Calculated properties

Pb3TiSn2O9 in P3m1; vdW-DF; calculated widest gap near the Fermi level: 2.588 eV; calculated gap between filled and empty levels: 2.588 eV